DFT results

According to r²SCAN+D3(BJ)-ATM+SOC, Mg-site Li (LiMg) in Ca2MgPt4Al3 in P-4m2, no. 115 (1 in 4) has a substitutional energy of 0.26 eV.
According to SevenNet-l3i5 (machine-learned potential), YbFe2Ge2 (1 0 0) in I4/mmm, no. 139 (5.8 Å film) has a surface energy per unit area of 1.18 J m⁻².
According to LDA, a neutral vacant Ge site (VGe) (next to 1 C) in Ge3Si8C in Cm, no. 8 (36-atom cell) has a mean density of states in a window of roughly ±0.4 eV centred on E_F of 0.172 states/eV per atom.
According to r2SCAN, Cs2AgCuO4 in Amm2 has a unit-cell parameter a of 5.722 Å, a b of 5.232 Å and a lattice parameter c of 12.39 Å.
According to EV93, the (11-20) surface of Cs2SiH6 in P-3m1 (5.7 Å film) has an electron affinity χ of 1.78 eV.
At the LDA level, C substituting for N (site 1 of 4) in InAl3N4 in P21 (1 in 16) shows a total spin moment m_s of the cell of 1 Bohr magnetons and a largest single-site spin moment (m_max) of 0.530 Bohr magnetons.
According to PET-MAD-S 1.6 (machine-learned potential), a neutral H interstitial (H_i) in Sr2Pd4P3Sb in P-4m2, no. 115 (30-atom cell, from the pure elements) has a defect formation energy of 0.33 eV.
At the r2SCAN level, a sheet of SnTe in Pnma (3 layers) shows an electron affinity χ of 3.62 eV. In the lab, SnTe (cubic, Fm-3m) shows an electron affinity of 4.5 eV (298 K).
At the HSE06 level, a neutral vacant S site (VS) in a sheet of GaSF (48-atom cell) shows a geometric thickness (center to center of the outermost atoms) of 2.767 Å, an average outward relaxation of the first-neighbor shell around the defect of -0.229 Å and a maximum change in position of a host atom of 0.279 Å.
According to SCAN0, Te-site P (PTe) (site 1 of 2) in CsRbAg2ZrTe4 in P2, no. 3 (1 in 16) has a calculated E_gap (HOMO-LUMO) of 1.646 eV, a total spin moment m_s of the cell of 1 Bohr magnetons and a largest single-site spin moment (m_max) of 0.278 Bohr magnetons.
At the LDA level, TiCo6Al5 (0 1 0) in Cmmm, no. 65 (6.0 Å film) (remark: doubtful: it includes the strain energy of another functional's geometry) shows a surface energy per unit area of 2.46 J m⁻².
According to PET-OMAD-S (machine-learned potential), a neutral C vacancy (next to 3 Hf and 3 Nb) in Hf2Nb2C3 in P-1 (35-atom cell, from the pure elements) has a defect formation energy of 2.34 eV.